Computed values

Calculations on CoSi₂(111)/bilayer graphene coincidence interface with Si-terminated CoSi₂, Mo on a Si site (one solute atom per 1.10 nm², matched at 3:7 surface cells, rotated by 10.9°, graphene strained by 0.1% and 0.1%) with r²SCAN+rVV10 (remark: the same calculation in r2SCAN missed its lab check; an idealized interface, with no sites tried inside the graphene) yield a Rice-Wang change in work of separation per solute atom, solute on the CoSi₂ fracture surface (negative if embrittling) of 0.02 eV and a change in work of separation per unit area, solute on the CoSi₂ fracture surface of 0.00 J m⁻².
With r²SCAN+rVV10, we obtain for As on the Si site at the coincidence interface between the (110) face of tetragonal MoSi₂ and two graphene layers (one solute atom per 0.71 nm², matched at 4:13 surface cells, rotated by 13.9°, graphene strained by 2.1% and 1.8%) (remark: the same calculation in r2SCAN missed its lab check; an idealized interface, with no sites tried inside the graphene) a Rice-Wang change in work of separation per solute atom, solute on the MoSi₂ fracture surface (negative if embrittling) of 0.00 eV and a change in work of separation per unit area, solute on the MoSi₂ fracture surface of 0.00 J m⁻².
Calculations on fcc Cu symmetric tilt Σ5 (310)/[001] GB with La solute (one solute atom per 0.81 nm²) with GGA-PBEsol (remark: only its sign in r2SCAN was checked against measurements) yield a Rice-Wang change in cleavage work per impurity atom (negative when embrittling), impurity at its minimum-energy site on either cleaved surface of -0.85 eV.
With r2SCAN meta-GGA, we obtain for O substituting for N at the Σ7 (21-30) twin boundary in WC-type TaN (one solute atom per 0.90 nm²) (remark: not checked against measurements; the cut leaves faces that lie above the crystal's plain ones) a Rice-Wang change in cleavage work per impurity atom (negative when embrittling), impurity at its minimum-energy site on either cleaved surface of -0.71 eV, a change in work of separation per unit area (solute at its most stable site on either fracture surface) of -0.13 J m⁻² and a surface segregation energy from a substitutional site in bulk TaN, solute at its most stable site on either fracture surface (negative if bound) of -2.07 eV.
With RPBE, we obtain for Te-segregated Cu(111)/Ru(0001) coincidence interface (one solute atom per 0.72 nm², matched at 13:12 surface cells, rotated by 16.1°, Ru strained by -2.7% and -2.7%) (remark: the same calculation in r2SCAN missed its lab check; an idealized interface, with no sites tried inside the Ru; the conductor would break within itself first) a solute-induced change in the work of separation per solute atom in the Rice-Wang model, solute on the Ru side after fracture (negative = embrittling) of -2.76 eV.
With GGA-PBEsol, we obtain for Ag at the Σ3 (112)[1-10] symmetric tilt grain boundary in fcc Rh (one solute atom per 0.71 nm²) (remark: only its sign in r2SCAN was checked against measurements) a Δ(2γ_int) per solute atom in the Rice-Wang model, solute in the as-cleaved position (negative = embrittling) of -0.32 eV.
Calculations on hcp-Ru STGB (10-11)[1-210] with Ar solute (one solute atom per 0.66 nm²) with r2SCAN meta-GGA (remark: only its sign was checked against measurements) yield a Rice-Wang change in cleavage work per impurity atom (negative when embrittling), impurity at its minimum-energy site on either cleaved surface of -8.11 eV and a change in work of separation per unit area (solute at its most stable site on either fracture surface) of -1.98 J m⁻².
With GGA-PBEsol, we obtain for Cr at the Σ5 (210)/[001] symmetric tilt GB in body-centred cubic Mo (one solute atom per 0.89 nm²) (remark: only its sign in r2SCAN was checked against measurements; the fracture surfaces are metastable) a Rice-Wang change in cleavage work per impurity atom (negative when embrittling), impurity at its minimum-energy site on either cleaved surface of 0.22 eV.
Calculations on C at the Σ11 (113)[1-10] symmetric tilt grain boundary of fcc Ag (one solute atom per 0.70 nm²) with GGA-PBEsol (remark: only its sign in r2SCAN was checked against measurements) yield a Rice-Wang change in cleavage work per impurity atom (negative when embrittling), impurity at its minimum-energy site on either cleaved surface of -0.01 eV.
Calculations on Si substituting for Ni at the coincidence interface of NiAl(110) with Si-terminated 3C-SiC(111) (one solute atom per 1.16 nm², matched at 10:14 surface cells, rotated by 10.9°, SiC strained by 1.4% and -0.6%) with r2SCAN meta-GGA (remark: this method missed its lab check; an idealized interface, with no sites tried inside the SiC; includes a transfer of charge that parted faces wouldn't have) yield a Rice-Wang change in work of separation per solute atom, solute on the SiC fracture surface (negative if embrittling) of -1.17 eV and a change in work of separation per unit area, solute on the SiC fracture surface of -0.16 J m⁻².
Calculations on Ni at the coincidence interface of Mo(110) with Ta-terminated WC-type TaN(0001) (one solute atom per 1.05 nm², matched at 15:14 surface cells, rotated by 0.4°, TaN strained by 1.4% and -0.7%) with r2SCAN meta-GGA (remark: this method missed its lab check; an idealized interface, with no sites tried inside the TaN; the host has moments that may be an artifact) yield a solute-induced change in the work of separation per solute atom in the Rice-Wang model, solute on the Mo side after fracture (negative = embrittling) of -0.33 eV and a change in work of separation per unit area (solute on the Mo fracture surface) of -0.05 J m⁻².
Calculations on Si at the Σ11 (332)[1-10] symmetric tilt grain boundary in bcc W (one solute atom per 0.94 nm²) with RPBE (remark: only its sign in r2SCAN was checked against measurements) yield a Rice-Wang change in cleavage work per impurity atom (negative when embrittling), impurity at its minimum-energy site on either cleaved surface of -1.04 eV.
With r2SCAN meta-GGA, we obtain for Zr at the Σ11 (113)[1-10] symmetric tilt grain boundary of fcc Al (one solute atom per 0.93 nm²) (remark: only its sign was checked against measurements; may depend on the cell's size) a Δ(2γ_int) per solute atom in the Rice-Wang model, solute in the as-cleaved position (negative = embrittling) of 1.12 eV and a change in ideal work of separation per area, solute remaining where cleavage leaves it of 0.19 J m⁻².
Calculations on substitutional W (on Si sites) at the Σ9 (221)[1-10] symmetric tilt grain boundary of cubic fluorite CoSi₂ (one solute atom per 1.27 nm²) with r2SCAN meta-GGA (remark: not checked against measurements) yield a Rice-Wang change in cleavage work per impurity atom (negative when embrittling), impurity at its minimum-energy site on either cleaved surface of 0.49 eV, a change in work of separation per unit area (solute at its most stable site on either fracture surface) of 0.06 J m⁻² and a surface segregation energy from a substitutional site in bulk CoSi₂, solute at its most stable site on either fracture surface (negative if bound) of -0.37 eV.
With r2SCAN meta-GGA, we obtain for Cr-segregated Ru(0001)/3C-SiC(111) coincidence interface, Si-terminated (one solute atom per 0.76 nm², matched at 4:3 surface cells, rotated by 30°, SiC strained by 1.4% and 1.4%) (remark: this method missed its lab check; an idealized interface, with no sites tried inside the SiC) a solute-induced change in the work of separation per solute atom in the Rice-Wang model, solute on the Ru side after fracture (negative = embrittling) of 0.07 eV and a change in work of separation per unit area (solute on the Ru fracture surface) of 0.01 J m⁻².
Calculations on Ni at the Cu(001)/TiN(001) coincidence interface (one solute atom per 0.83 nm², matched at 13:9 surface cells, rotated by 33.7°, TiN strained by 1.5% and 1.5%) with r2SCAN meta-GGA (remark: this method missed its lab check; an idealized interface, with no sites tried inside the TiN) yield a solute-induced change in the work of separation per solute atom in the Rice-Wang model, solute on the Cu side after fracture (negative = embrittling) of 0.63 eV and a change in work of separation per unit area (solute on the Cu fracture surface) of 0.12 J m⁻².
Calculations on Si segregated to the coincidence interface between Ir(111) and N-terminated wurtzite AlN(000-1) (one solute atom per 0.77 nm², matched at 4:3 surface cells, rotated by 30°, AlN strained by 1% and 1%) with GGA-PBEsol (remark: the same calculation in r2SCAN missed its lab check; an idealized interface, with no sites tried inside the AlN; the fracture surfaces are metastable; includes a transfer of charge that parted faces wouldn't have) yield a Rice-Wang change in work of separation per solute atom, solute on the AlN fracture surface (negative if embrittling) of -2.49 eV.
Calculations on fcc Au symmetric tilt Σ5 (310)/[001] GB with F solute (one solute atom per 0.54 nm²) with r2SCAN meta-GGA (remark: only its sign was checked against measurements) yield a Rice-Wang change in cleavage work per impurity atom (negative when embrittling), impurity at its minimum-energy site on either cleaved surface of -0.90 eV and a change in work of separation per unit area (solute at its most stable site on either fracture surface) of -0.27 J m⁻².
With r2SCAN meta-GGA, we obtain for P replacing Si at the coincidence heterointerface of the tetragonal polymorph of MoSi₂, (110) face, and the Ta-terminated (0001) face of WC-prototype TaN (one solute atom per 0.71 nm², matched at 4:9 surface cells, rotated by 0.1°, TaN strained by 2.8% and 2.5%) (remark: this method missed its lab check; an idealized interface, with no sites tried inside the TaN; the host has moments that may be an artifact; the conductor would break within itself first) a Rice-Wang change in work of separation per solute atom, solute on the MoSi₂ fracture surface (negative if embrittling) of 0.06 eV and a change in work of separation per unit area, solute on the MoSi₂ fracture surface of 0.01 J m⁻².
Calculations on Ti substituting for Sc at the coincidence interface of Al3Sc(111) with Ti(0001) (one solute atom per 0.87 nm², matched at 1:4 surface cells, rotated by 0°, Ti strained by -1.6% and -1.6%) with r2SCAN meta-GGA (remark: this method missed its lab check; an idealized interface, with no sites tried inside the Ti; the conductor would break within itself first) yield a solute-induced change in the work of separation per solute atom in the Rice-Wang model, solute on the Ti side after fracture (negative = embrittling) of 3.32 eV and a change in work of separation per unit area (solute on the Ti fracture surface) of 0.61 J m⁻².
Calculations on NiSi₂(111)/TiN(111) coincidence interface with Si and Ti terminations respectively, As on a Si site (one solute atom per 0.88 nm², matched at 7:12 surface cells, rotated by 10.9°, TiN strained by -2.8% and -2.8%) with RPBE (remark: the same calculation in r2SCAN missed its lab check; an idealized interface, with no sites tried inside the TiN; the conductor would break within itself first) yield a Rice-Wang change in work of separation per solute atom, solute on the NiSi₂ fracture surface (negative if embrittling) of -0.43 eV.
Calculations on Co on the Ru site at the coincidence interface between RuAl(110) and Si-terminated 3C-SiC(111) (one solute atom per 1.64 nm², matched at 13:20 surface cells, rotated by 16.1°, SiC strained by 0.8% and -1.3%) with GGA-PBEsol (remark: the same calculation in r2SCAN missed its lab check; an idealized interface, with no sites tried inside the SiC) yield a Rice-Wang change in work of separation per solute atom, solute on the RuAl fracture surface (negative if embrittling) of 0.07 eV.
Calculations on substitutional W at the Al site of the Σ5 (210)[001] symmetric tilt grain boundary in CsCl-type NiAl (one solute atom per 0.73 nm²) with RPBE (remark: not checked against measurements) yield a Rice-Wang change in cleavage work per impurity atom (negative when embrittling), impurity at its minimum-energy site on either cleaved surface of 0.42 eV.
Calculations on interfacial Nb in the Ir(111)/Ti-TiN(111) coincidence interface (Ti-terminated TiN) (one solute atom per 1.02 nm², matched at 16:13 surface cells, rotated by 13.9°, TiN strained by 0.8% and 0.8%) with RPBE (remark: the same calculation in r2SCAN missed its lab check; an idealized interface, with no sites tried inside the TiN; the conductor would break within itself first) yield a Rice-Wang change in work of separation per solute atom, solute on the TiN fracture surface (negative if embrittling) of 3.36 eV.